Computed values

According to DFT-r2SCAN, ZnO:Hf with compensating cation vacancies, layered hexagonal with the layers fixed flat, cation-site fractions 2.08% Hf and 2.08% vacant (fully relaxed Zn46HfO48 supercell, one special quasi-random structure) (remark: not checked against measurements) has a relative energy with respect to the wurtzite phase of 86.6 meV per formula unit.
At the r2SCAN+rVV10 level, the In_6 cluster on a 1T-SnS2 monolayer (most stable isomer lying flat on the surface) shows a shortest In-In distance in the cluster of 3.47 Å, a nearest-neighbour distance to surface S of 2.74 Å, a net Bader charge of the cluster of 3.63 e, a total Hirshfeld spin moment of the cluster of 0.0 μ_B and a binding energy of the cluster to the surface, relative to the free cluster in the same frozen geometry (positive if bound) of 7.28 eV.
According to DFT-PBEsol, Ge randomly substituted for Ru in Ru in P63/mmc (c = 6.2/100 per lattice site) has a typical spacing from one germanium atom to the closest other germanium atom of 3.61 Å, a typical nearest-neighbor distance from Ge to Ru of 2.62 Å and a typical spacing from one ruthenium atom to the closest other ruthenium atom of 2.60 Å.
At the RPBE on rescaled r2SCAN geometries level, a free-standing (100) nanofilm (thickness 1.73 nm) of NbAs in I41md (10-atomic-layer-thick film) (remark: functionals differ widely on its moments) shows a maximum atomic magnetic moment of 0.33 μ_B, a minimum atomic magnetic moment m_min (negative when opposite to the largest moment) of -0.06 μ_B and a signed sum of atomic magnetic moments in the 40-atom cell of 0.66 μ_B.
At the r2SCAN+rVV10//rev-vdW-DF2 level, the reaction AlH3(N(CH3)3)* → AlH3* + N(CH3)3* on Al-terminated θ-CuAl2(001) precovered with 3.3 (Cp) per nm² (supercell area of 1.83 nm²) (remark: the same calculation in rev-vdW-DF2 missed its lab check on clean surfaces' barriers; the surface itself rearranges; an adsorbed state may be short-lived; the barrier may be far too high, as the path may not begin at the reactant's lowest pose; the saddle has no imaginary mode on a rigid slab; the layer rearranges into a higher form than its reference, and a lower one may exist; the search may have missed a lower arrangement of the layer) shows an activation barrier relative to the adsorbed reactant of 0.76 eV.
At the RPBE//rev-vdW-DF2 level, CH3* on acac-precovered NiAl(110) (mixed Al–Ni termination, 2.4 acac ligands/nm²) (1.64 nm² cell, acac: acetylacetonate) (remark: the same calculation in rev-vdW-DF2 missed its lab check on clean surfaces; the clean surface's cell may differ in width) shows a change in adsorbate binding energy from the clean surface (positive = weakened, negative = strengthened) of 0.15 eV.
At the r2SCAN+rVV10 level, antipolar orthorhombic (Pbca) HfO2 with Ca on 6.25% of the cation sites and compensating vacancies on 3.12% of the O sites (clamped to the polar phase's (111) plane at +2% biaxial strain, in its own lowest orientation, one quasi-random Hf30Ca2O62 cell) shows an effective coordination number of calcium of 5.9, a mean Ca bond length of 2.337 Å, an effective coordination number of hafnium of 6.6, a mean Hf bond length of 2.139 Å, an effective coordination number of oxygen of 3.4 and a mean O bond length of 2.143 Å.
At the r2SCAN on HSE06 geometries level, F on O's site next to Zr on Si's site in alpha-quartz SiO2 in P3221 (charge 0, spin 1/2, about C1 symmetry, nucleus: Si with 3 O at 1.61 to 1.62 Å and 1 F at 1.69 Å, 3.01 Å from the atom with the most spin) (remark: this charge is never the stable one; the isotropic part lacks core polarization) shows an isotropic HFCC of ²⁹Si of -131 MHz and a b(²⁹Si) (A∥ = a + 2b) of -12.6 MHz.
According to ωB97M-V//ωB97X-D3(BJ), the gas-phase protolysis MoCp2Cl2 + N2H4 → Mo(NH2NH)CpCl2 + CpH (remark: this method missed its lab check on transition metals' reaction enthalpies) has a heat of reaction ΔH at 298 K of 26.3 kJ mol⁻¹, a Gibbs free energy of reaction at 100 °C and 1 bar of 16.0 kJ mol⁻¹, a Gibbs free energy of reaction at 200 °C and 1 bar of 13.1 kJ mol⁻¹, a Gibbs free energy of reaction at 300 °C and 1 bar of 10.3 kJ mol⁻¹ and a Gibbs free energy of reaction at 400 °C and 1 bar of 7.4 kJ mol⁻¹.
According to r2SCAN+rVV10, a single Br atom interacting with a perfect free-standing graphene monolayer (at the transition state for permeation) (remark: bonds of the sheet break open) has a separation from the middle plane of the host sheet of 1.25 Å, an AIM atomic charge q(Br) of 0.33 e, a site-projected magnetic moment of Br inside its PAW sphere of 0.03 μ_B, a shortest guest–sheet Br–C distance of 1.95 Å, a displacement of the most displaced sheet atom of 2.61 Å and an energy penalty for distortion of the host sheet of 15.31 eV.
At the r2SCAN molecular dynamics level, one impact of a neutral 25 eV Xe atom on fluorinated monoclinic HfO2(-111) surface with 18.3 F atoms per nm² (0° off-normal, 0 K slab, initial line of flight 1.14 Å from F (1.0 Å above z = 0) and 1.30 Å from Hf (0.5 Å below), depth z positive into the slab from the outermost host atom) (remark: the total energy wasn't well conserved; one trajectory, not a mean) shows an E_kin of the slab at 66.1 fs of 7.10 eV, an E_kin of the slab at 90.1 fs of 8.29 eV, an E_kin of the slab at 165.1 fs of 6.58 eV, an E_kin of the slab at 222.1 fs of 7.81 eV, an E_kin of the slab at 249.1 fs of 8.13 eV and an E_kin of the slab at 303.1 fs of 7.67 eV.
According to DD-PBE0 on HSE06 geometries, Fe_Ga–Li_Ga in wurtzite GaN (charge -1, spin 3, about Cs symmetry, nucleus: Ga with 4 N at 1.94 to 1.95 Å, 3.21 Å from the atom with the most spin, mean of 2 alike) (remark: a state with opposed spins is lower; not HSE06's ground state; the isotropic part lacks core polarization) has a gallium-69 contact hyperfine constant of 6.10 MHz and a Ga-69 dipolar hyperfine constant A_dip (A∥ = A_iso + 2A_dip) of 0.72 MHz.